Calculated properties

[LAK] TiTa2Mo3 (P4/mmm), neutral Ta vacancy (V_Ta), 24-atom supercell, elemental reference states (remark: doubtful: it includes the strain energy of another functional's geometry): defect formation energy = 4.01 eV
[r²SCAN] Mg4CdZnSe6 (P2/m), neutral Cd vacancy (V_Cd), 48-atom supercell, elemental reference states: defect formation energy = 2.98 eV
[LDA] AgCu2BiF8 (I-4), neutral F vacancy (V_F) (site 1 of 2), 24-atom supercell, elemental reference states (remark: doubtful: it includes the strain energy of another functional's geometry): defect formation energy = 1.92 eV
[r²SCAN] InAlSb2 (R3m), neutral Sb vacancy (next to 1 Al and 3 In), 32-atom cell, from the pure elements (remark: doubtful): defect formation energy = 2.69 eV
[HSE06] SrAl2As2 (R-3m), neutral native Al interstitial (Al_i), 35-atom supercell, elemental reference states (remark: doubtful: it includes the strain energy of another functional's geometry): defect formation energy = 2.49 eV
[r²SCAN] TiMnRhSn (F-43m), neutral Sn vacancy (V_Sn), 32-atom supercell, elemental reference states (remark: doubtful: it includes the strain energy of another functional's geometry): defect formation energy = 2.75 eV
[mBEEF] FrYPo2 (P63/mmc), neutral H interstitial (H_i), 32-atom supercell, elemental reference states (remark: doubtful: it includes the strain energy of another functional's geometry): defect formation energy = 1.50 eV
[mBEEF] SrRh6SbAs3 (P-6m2), neutral native Sr interstitial (Sr_i), 33-atom supercell, elemental reference states (remark: doubtful: it includes the strain energy of another functional's geometry): defect formation energy = 6.26 eV
[r2SCAN+D3(BJ)] Sb2SeTe2 (P21/m), neutral Sb vacancy (V_Sb) (next to 1 Se and 5 Te), 40-atom supercell, elemental reference states (remark: doubtful): defect formation energy = 1.28 eV
[rVV10] In4Ga4Se7Te (Pm), neutral Ga antisite on the In site (Ga_In) (site 1 of 4), 32-atom supercell, elemental reference states: defect formation energy = -0.20 eV
[MACE-MPA-0 (machine-learned potential)] Mo2Se3Te (R3m), neutral Se vacancy (V_Se) (site 1 of 3), 24-atom supercell, elemental reference states (remark: doubtful: it includes the strain energy of another functional's geometry): defect formation energy = 2.57 eV
[TM] yttrium(III) selenide (C2/m), neutral Y vacancy (V_Y) (site 2 of 3), supercell of 30 atoms, under selenium-rich conditions (remark: doubtful: it includes the strain energy of another functional's geometry): defect formation energy = 3.30 eV